At the B3LYP-D4/C-PCM level, the breaking of the germanium–silicon bond of Ge(OSiH₃)(SiH₃)₂-SiH₃, a cluster mimicking SiGe covered by its native oxide, by the OH⁻ ion in water (3 further explicit waters, etchant at 1 mol/L, associative path) (remark: this method missed its lab check; rough, as its top isn't a saddle; ωB97M-V's barriers for Ge and SiGe are far above those from measured etch rates) shows a free energy rise between the two structures that determine the ωB97M-V barrier (25 °C) of 115.8 kJ/mol.